Compound; Symmetry; Case; Theory; Result
monoclinic Na2CaCrRe2B9P15; Cm; temperature: 300; Boltzmann equation in r²SCAN; "Tr(κL)/3 at 300 K from DFT (r2SCAN) and the Boltzmann transport equation 17.73 W/(m K); lowest directional κL at 300 K (r2SCAN) 4.55 W/(m K); maximum-to-minimum directional phonon thermal conductivity ratio at 300 K from the r²SCAN functional 5.4; average frequency-normalised phonon broadening at 300 K at the r2SCAN level 0.4 %; coherence fraction κC/(κP + κC) at 300 K from r2SCAN BTE calculations 2.26 %"
monoclinic TaNbSiTe4; P21/c; temperature: 300; Boltzmann equation in r²SCAN+rVV10; "Tr(κL)/3 at 300 K from DFT (r2SCAN) and the Boltzmann transport equation 11.94 W/(m K); smallest principal value of the lattice thermal conductivity tensor at 300 K from the Boltzmann transport equation with r²SCAN 1.21 W/(m K); κ_lat anisotropy (most conductive over least conductive direction) at T = 300 K in r2SCAN with a dispersion correction 14.4; mode-averaged phonon linewidth normalized by frequency at 300 K in r2SCAN with van der Waals corrections 0.7 %; coherence fraction κC/(κP + κC) at 300 K from r2SCAN BTE calculations 1.00 %"